Simulation summary

Formula; Symmetry; Method; Remark; Mixing energy relative to In3Ga2P3As2 and Al3Ga2P3As2 in the Cm structure [meV/atom]
AlIn2Ga2P3As2; Cm; LDA; doubtful: it includes the strain energy of another functional's geometry; 3.308